Computed values

compound  space group  system  functional  remark  distance between F and its nearest neighbor Zr in the -3 charge state [Å]  off-center distance of the F dopant, charge state -3 [Å]
PbZrO₃  Pbam  F(O), site 4g, first coordination shell of 2 Zr and 1 Pb, d_avg = 2.21 Å  r²SCAN  this charge state isn't settled  2.25  1.08